DFT results

compound; case; functional; remark; result
clean (110) surface of NiAl; N atom (bonded to O and Co, and to Ni and Al of the surface) of intact adsorbed Co(CO)3(NO), coverage 1.08 × 10¹⁴ cm⁻²; r²SCAN on r²SCAN+rVV10 geometries; -; "atoms-in-molecules (AIM) charge on N in the ground state -0.80 e; final-state partial charge on N from Bader analysis, including the charge of the core hole -0.84 e; adsorbate's uptake of Bader electrons in response to core ionisation (overstates the charge transfer) 0.86"
carbon adatom on oxygen-precovered rhodium (211) (7.5 × 10¹⁴ O atoms/cm²); slab cell with a surface area of 1.07 nm²; rev-vdW-DF2; the layer rearranges into a higher form than its reference, and a lower one may exist; smallest bond length between C of the adsorbate and Rh of the surface 1.94 Å